DFT results

r2SCAN+rVV10 predicts that Cd2Be2SeTe3 (P3m1) has an electron effective mass m* of 0.18 m_0. HSE06 predicts that BaSr3Ca2S6 (Cm) (remark: doubtful) has an electron effective mass m* of 0.42 m_0. r2SCAN gives CaMgTi2O6 (R3) an electron effective mass m* of 3.76 m_0. mBJ predicts that Sr2Mg2SiGe (Pmc21) has an electron effective mass m* of 0.42 m_0. PBEsol predicts that Cs2SrSn2Se3S (Cm) has an electron effective mass m* of 0.36 m_0. r2SCAN+D3(BJ)-ATM predicts that Zn5HgO6 (C2/m) (remark: doubtful: the gap is so narrow that the bands may be inverted) has an electron effective mass m* of 0.17 m_0. rVV10 predicts that Mg3Zn2CdCl6 (C2/m) has an electron effective mass m* of 0.24 m_0. r2SCAN predicts that La3Lu3Bi2O6 (Cm) has an electron effective mass m* of 2.43 m_0. PBEsol predicts that CaLa2SnO6 (R3) has an electron effective mass m* of 0.62 m_0. v2-sregTM predicts that Bi2S2Se (R3m) has an electron effective mass m* of 0.21 m_0. PBEsol predicts that CaMnSe2O8 (C2/m) has an electron effective mass m* of 0.55 m_0. r2SCAN+D3(BJ) predicts that TaNb2Se6H3 (Cm) (remark: doubtful) has an electron effective mass m* of 0.60 m_0. r2SCAN+D3(BJ)-ATM gives Sr3Ca5N4Se (Cm) an electron effective mass m* of 1.30 m_0. PBEsol gives Ba3SrCd2Sb4 (Cm) an electron effective mass m* of 0.28 m_0. r2SCAN+rVV10 gives In3AlSbAs3 (Amm2) an electron effective mass m* of 0.03 m_0. PBEsol predicts that PbCd2ZnSe4 (Pm) has an electron effective mass m* of 0.28 m_0. r2SCAN predicts that Mg2S3O (P21) has an electron effective mass m* of 1.19 m_0. PBEsol predicts that Be3Cd3Se2Te4 (P3m1) has an electron effective mass m* of 0.12 m_0. PBEsol predicts that LiHfNO (P-6m2) has an electron effective mass m* of 0.59 m_0. PBEsol predicts that SrSnF6 (R-3) has an electron effective mass m* of 0.59 m_0. OFR2 gives In3GaAlP5 (R3m) an electron effective mass m* of 0.11 m_0. r2SCAN gives Cs2SeN2 (R-3m) an electron effective mass m* of 1.14 m_0. PBEsol predicts that Tl2PtBr5Cl (I4mm) has an electron effective mass m* of 0.40 m_0. PBEsol gives Pb3ZnSe2Te2 (Amm2) (remark: doubtful) an electron effective mass m* of 0.16 m_0. LDA gives NaLiSeO4 (I-4) (remark: doubtful: it relaxed to a cell whose proportions differ from the given one's by over 8%) an electron effective mass m* of 0.72 m_0. MGGAC gives ordered Mg0.2Cd0.8S (I-4m2) an electron effective mass m* of 0.23 m_0. PBEsol predicts that RbKMg2Sb2 (P4mm) has an electron effective mass m* of 0.28 m_0. r2SCAN+D3(BJ) gives GaSBr (Pmn21) an electron effective mass m* of 0.36 m_0. PBEsol predicts that YGa2AlN4 (I-4) has an electron effective mass m* of 0.25 m_0. PBEsol predicts that Cd2HgBeS4 (R3m) has an electron effective mass m* of 0.12 m_0. MS-B86bl gives Cu3VO3Te (R3m) (remark: doubtful) an electron effective mass m* of 2.54 m_0. PBEsol gives KRb2TlCl6 (R-3) an electron effective mass m* of 0.81 m_0.